{"formula": "β-Ga2O3 (C2/m) with substitutional Tl_Ga at a concentration of 1.6×10²¹ cm⁻³ (4.17% of Ga sites)", "case": "periodic array of neutral dopants, site beside 6 O, at the undoped r2SCAN lattice, site symmetry m", "xc": "r2SCAN", "remark": "not checked against measurements", "mean nearest-neighbor distance of Tl [Å]": 2.206, "shortest nearest-neighbor distance of Tl [Å]": 2.122, "longest nearest-neighbor distance of Tl [Å]": 2.292, "displacement of Tl from the lattice site [Å]": 0.15, "mean nearest-neighbor distance of the replaced atom in the undoped host [Å]": 1.998, "mean linear lattice strain if the cell were freed [%]": 0.634}
{"formula": "R3m InGaZnO4 with 25% of the Ga atoms replaced by Tl (3.1×10²¹ cm⁻³)", "case": "crystal with Ga and Zn in separate layers, periodic array of neutral dopants, at the undoped r2SCAN lattice, site symmetry 3m", "xc": "r2SCAN", "remark": "not checked against measurements", "mean nearest-neighbor distance of Tl [Å]": 2.119, "shortest nearest-neighbor distance of Tl [Å]": 2.100, "longest nearest-neighbor distance of Tl [Å]": 2.159, "displacement of Tl from the lattice site [Å]": 0.06, "mean nearest-neighbor distance of the replaced atom in the undoped host [Å]": 1.932}